{"compound": "C5H6ClN3O3", "space_group": "P2_1/c", "method": "r2SCAN+rVV10", "formation energy [eV/atom]": -0.25}
{"compound": "Ti3Co2Si3", "space_group": "Cmcm", "method": "DFT-r2SCAN", "formation energy [eV/atom]": -0.73}
{"compound": "RbZn4As3", "space_group": "R-3m", "method": "DFT-r2SCAN", "formation energy [eV/atom]": -0.37}
{"compound": "BaCaMnTe3", "space_group": "Cmcm", "method": "r2SCAN+rVV10", "formation energy [eV/atom]": -1.53}
{"compound": "YHf2Ir3", "space_group": "P4/mmm", "method": "DFT-r2SCAN", "formation energy [eV/atom]": -0.97}
{"compound": "Ti2TaW6", "space_group": "C2/m", "method": "DFT-r2SCAN", "formation energy [eV/atom]": -0.06}
{"compound": "C9H6Cl3NO", "space_group": "P21/c", "method": "r2SCAN+rVV10", "formation energy [eV/atom]": -0.17}
{"compound": "Sr3Zn4Al4", "space_group": "I-43m", "method": "DFT-r2SCAN", "formation energy [eV/atom]": -0.24}
{"compound": "Pt6In2B", "space_group": "Fm-3m", "method": "DFT-r2SCAN", "formation energy [eV/atom]": -0.46}
{"compound": "MnSiON", "space_group": "Pca2_1", "method": "DFT-r2SCAN", "formation energy [eV/atom]": -1.11}
{"compound": "BaSr4Ca", "space_group": "C2/m", "method": "DFT-r2SCAN", "formation energy [eV/atom]": 0.00}
{"compound": "TiGeTe3", "space_group": "Pnma", "method": "r2SCAN+rVV10", "formation energy [eV/atom]": -0.48}
{"compound": "Mn2CrTiTe6", "space_group": "R3", "method": "r2SCAN+rVV10", "formation energy [eV/atom]": -0.54}
{"compound": "LiHfPtIn", "space_group": "F-43m", "method": "DFT-r2SCAN", "formation energy [eV/atom]": -0.82}
{"compound": "La2NiIr4Sn3", "space_group": "P-4m2", "method": "DFT-r2SCAN", "formation energy [eV/atom]": -0.55}
{"compound": "PdTeO3", "space_group": "P2_1/m", "method": "r2SCAN+rVV10", "formation energy [eV/atom]": -0.85}
{"compound": "La2PtGa3", "space_group": "Fmmm", "method": "DFT-r2SCAN", "formation energy [eV/atom]": -0.93}
{"compound": "HfZrIr4Zn2", "space_group": "P4/mmm", "method": "DFT-r2SCAN", "formation energy [eV/atom]": -0.77}
{"compound": "LaMg2Zn2In2", "space_group": "R-3m", "method": "DFT-r2SCAN", "formation energy [eV/atom]": -0.35}
{"compound": "RuBr4F6", "space_group": "P2_1/c", "method": "r2SCAN+rVV10", "formation energy [eV/atom]": -1.23}
{"compound": "CaZr2Ir3", "space_group": "P4/mmm", "method": "DFT-r2SCAN", "formation energy [eV/atom]": -0.79}
{"compound": "Tl5SbSe6", "space_group": "C2/m", "method": "r2SCAN+rVV10", "formation energy [eV/atom]": -0.35}
{"compound": "Na3Ni2ScO6", "space_group": "C2/m", "method": "r2SCAN+U", "formation energy [eV/atom]": -1.93}
{"compound": "TiNi2Al5", "space_group": "I4/mmm", "method": "DFT-r2SCAN", "formation energy [eV/atom]": -0.57}
{"compound": "Li2CaHfCl8", "space_group": "P-1", "method": "r2SCAN+rVV10", "formation energy [eV/atom]": -2.29}
{"compound": "C20H22Cl2N2O6PdS2", "space_group": "P-1", "method": "r2SCAN+rVV10", "formation energy [eV/atom]": -0.16}
{"compound": "Na2CdThS4", "space_group": "P2/m", "method": "DFT-r2SCAN", "formation energy [eV/atom]": -1.60}
{"compound": "YNi5Ge2", "space_group": "Immm", "method": "DFT-r2SCAN", "formation energy [eV/atom]": -0.42}
{"compound": "Ag5Sc2F12", "space_group": "C2/m", "method": "DFT-r2SCAN", "formation energy [eV/atom]": -2.44}
{"compound": "Li3Cr2TiS6", "space_group": "C2/m", "method": "DFT-r2SCAN", "formation energy [eV/atom]": -1.39}
{"compound": "Ni6Ga5", "space_group": "C2/m", "method": "DFT-r2SCAN", "formation energy [eV/atom]": -0.38}
{"compound": "BaMnCr2O8", "space_group": "P-3m1", "method": "r2SCAN+U", "formation energy [eV/atom]": -2.19}